Simulation summary

Calculations on β-trisilicon tetranitride with PBE yield a theoretical widest DOS gap near the Fermi level EF of 4.308 eV and a theoretical E_LUMO − E_HOMO of 4.308 eV. As measured, Si3N4 (amorphous) has a band gap of 5.0 eV (approximate value).

With PBEsol, we obtain for Sn at the As position (Sn_As) (8-fold site) in CsRbSiAs₂ in Ima2, orthorhombic (1/12 substitution) a theoretical widest DOS gap near the Fermi level EF of 0.590 eV and a theoretical E_LUMO − E_HOMO of 0.150 eV.

Calculations on SnSi₃Ge₄ in Pmm2, orthorhombic with r2SCAN yield a theoretical widest DOS gap near the Fermi level EF of 0.540 eV and a theoretical E_LUMO − E_HOMO of 0.540 eV.

With HSE06@PBE, we obtain for a neutral Te vacancy (V_Te) (site 3 of 4) in Zn₃SeTe₂ in P3m1, trigonal (36-atom supercell) a theoretical widest DOS gap near the Fermi level EF of 1.339 eV and a theoretical E_LUMO − E_HOMO of 1.339 eV.

Calculations on a neutral H interstitial in Ge2SiN4 in Cc (28-atom cell) with r2SCAN+rVV10 yield a theoretical widest DOS gap near the Fermi level EF of 2.880 eV and a theoretical E_LUMO − E_HOMO of 0.000 eV.

Calculations on Na₂AuAs (sodium gold arsenide) in Cmcm, orthorhombic with PBE yield a theoretical widest DOS gap near the Fermi level EF of 0.380 eV and a theoretical E_LUMO − E_HOMO of 0.380 eV.

With r2SCANh, we obtain for a neutral O vacancy (4-fold site) in Hf3TiO8 in I-42m (24-atom cell) a theoretical widest DOS gap near the Fermi level EF of 3.039 eV and a theoretical E_LUMO − E_HOMO of 1.385 eV.

With HSE06@PBE, we obtain for In₂GaAlO₆ (indium gallium aluminum oxide) in P-6m2, hexagonal a theoretical widest DOS gap near the Fermi level EF of 3.188 eV and a theoretical E_LUMO − E_HOMO of 3.188 eV.

Calculations on Zn at the Sb position (Zn_Sb) (site 2 of 2) in GeBi₂Sb₂Te₇ in P3m1, trigonal (1/6 substitution) with rev-vdW-DF2 yield a theoretical widest DOS gap near the Fermi level EF of 0.449 eV and a theoretical E_LUMO − E_HOMO of 0.000 eV.

Calculations on P at the Si position (P_Si) (site 1 of 2) in SnSiC₂ in P3m1, trigonal (1/8 substitution) with PBEsol yield a theoretical widest DOS gap near the Fermi level EF of 0.676 eV and a theoretical E_LUMO − E_HOMO of 0.000 eV.

Calculations on a neutral Si vacancy (site 2 of 2) in SnSi3O8 in C2 (24-atom cell) with HSE06@PBE (remark: doubtful) yield a theoretical widest DOS gap near the Fermi level EF of 2.085 eV.

With r2SCAN, we obtain for N at the O position (N_O) (site 6 of 6) in Pb₃ZrTi₂O₉ (lead zirconium titanium oxide) in P4mm, tetragonal (1/18 substitution) a theoretical widest DOS gap near the Fermi level EF of 1.671 eV and a theoretical E_LUMO − E_HOMO of 0.000 eV.

Calculations on a neutral O interstitial (Oᵢ) in zinc monoxide (ZnO) in P4₂/mnm, tetragonal (+3% biaxial strain in the (001) plane, 32-atom supercell) with BLYP+D3(BJ) yield a theoretical widest DOS gap near the Fermi level EF of 1.167 eV and a theoretical E_LUMO − E_HOMO of 1.167 eV. As measured, undoped ZnO (P63mc) has a band gap of 3.25 eV (direct).

With r2SCANh+D4, we obtain for In8O11N in P1 (far pair) (remark: doubtful: the cells may differ in a second way, such as a distortion that only some of them made, so their differences needn't come from the stated change) a theoretical widest DOS gap near the Fermi level EF of 1.649 eV and a theoretical E_LUMO − E_HOMO of 1.649 eV.

With PBEsol, we obtain for a neutral Li interstitial defect (Liᵢ) in NiSi₃P₄ in Fmm2, orthorhombic (+0.75% biaxial strain in the (110) plane, 32-atom supercell) a theoretical widest DOS gap near the Fermi level EF of 0.237 eV and a theoretical E_LUMO − E_HOMO of 0.000 eV.

Calculations on neutral Se on the W site (Se_W) (next to 6 Se) in W₂SSe₃ in P3m1, trigonal (24-atom supercell) with LDA yield a theoretical widest DOS gap near the Fermi level EF of 0.289 eV and a theoretical E_LUMO − E_HOMO of 0.000 eV.